First-principles data

DFT-HSE06 predicts that Rb4K2AsP (C2/m) has a Rb₂KAs–Rb₂KP mixing energy (P63/mmc endmembers as reference) of 0.752 meV/atom.